First-principles data

With RPBE ΔSCF on r²SCAN+rVV10 geometries, we obtain for a surface Rh atom (bonded to H and 9 Rh; 0.1 Å above the adsorbate-free surface's top heavy atom) beside intact adsorbed SiMe4 on clean (111) surface of rhodium (adsorbed at an areal density of 1.01/nm²) (remark: its lab check passed, but had no case like this) a Rh 3d5/2 core-level binding energy relative to EF (calibrated against one experimental peak) of 306.83 eV and a XPS chemical shift of Rh 3d5/2 from the substrate component of -0.39 eV.